DFT results

C–O bond scission in CO* to give C* + O* on the Ru(10-15) surface precovered with 8.9 CO/nm², slab area 1.35 × 10⁻¹⁴ cm² per cell / r²SCAN+rVV10//rev-vdW-DF2 (remark: not checked against measurements; the layer rearranges into a higher form than its reference, and a lower one may exist; the search may have missed a lower arrangement of the layer) / reaction energy with each species adsorbed separately: 0.12 eV
splitting of MoO2(C2H4)I* into co-products MoO2I* and C2H4* on the (110) face of molybdenum / r²SCAN+rVV10//rev-vdW-DF2 (remark: this method puts whole depositions too far uphill; a bond is so stretched that an adsorbate may be little more than its pieces) / reaction energy with each species adsorbed separately: -0.39 eV